We ran transition-state theory on optB88-vdW//r²SCAN+rVV10 on the reaction MoO2Cl2 → MoO2Cl* + Cl* at a full inhibitor layer of bis(dimethylamino)dimethylsilane (bound by SiMe2(NMe2)2 + H* → SiC4H12N* + C2H7N; 1.7 per nm²) on amorphous HfO2 with 6.7 OH per nm² (1.19 nm² cell, gas at 10 Pa) (remark: not checked against measurements; from a constrained structure, not a true saddle; in the adsorbed product the ligand only bridges to the surface; no saddle was found; one patch of a glass that a learned potential made; the product can fall back, so it assumes a further step that takes 1 s; with estimated vibrations) and found that its log10 of the net rate per site in s⁻¹, ignoring competing reactions (250 °C) is -1.7, its log10 of the net rate per site in s⁻¹, ignoring competing reactions (400 °C) is -3.1 and its log10 of the net rate per site in s⁻¹, ignoring competing reactions (550 °C) is -5.0.